{"formula": "Ge2Hf3Rh3Si", "sg": "P-6, no. 174", "xc": "DFT-PBEsol", "remark": "doubtful: it includes the strain energy of another functional's geometry", "energy of mixing from HfRhGe and HfRhSi in the P-62m structure [meV/atom]": 1.375}